Within r²SCAN, NbCo2Cu [P4/mmm] (remark: The state that began with all its spins parallel has lost its moments, and lies 14 meV per spin above this order in r2SCAN, which is far less than parallel spins do in the model. So its spins don't follow the model, and none of these values can be relied on) is found to have a mean spins by Hirshfeld partitioning (Co) of 0.84 μB.
the a-Ti$_{0.9}$Zr$_{0.1}$O$_2$–GaP interface was studied in r²SCAN (remark: a learned potential made the glass; this method failed its lab check), where its insulator mass density ρ equals 3.494 g/cc and its ε$_{inf}$ (insulator) equals 4.691.